Calculated properties

| Compound | Space group | Case | Theory | Result |
|---|---|---|---|---|
| baddeleyite-type HfO$_{2}$ | - | complex formed by C substituting for O and La substituting for Hf (C$_{\mathrm{O}}$–La$_{\mathrm{Hf}}$), charge -1, on the O site with 4 Hf at 2.14 to 2.25 Å, atom: O with 2 Hf at 1.98 to 2.08 Å and 1 La at 2.30 Å, 2.3 Å from the defect | r2SCAN | ground-state partial charge on oxygen from Bader analysis -1.28 e; Bader charge difference Δq of O (defective minus pristine crystal) 0.01 e |
| hexagonal La$_{2}$O$_{3}$ | P$\bar{3}$m1, no. 164 | complex formed by an O interstitial and an O interstitial (O$_{\mathrm{i}}$–O$_{\mathrm{i}}$), charge -2, on the O site with 6 La at 2.73 Å, atom: O with 6 La at 2.50 to 2.62 Å and 8 O at 2.65 to 3.10 Å, part of the defect | r2SCAN | ground-state partial charge on oxygen from Bader analysis -1.34 e |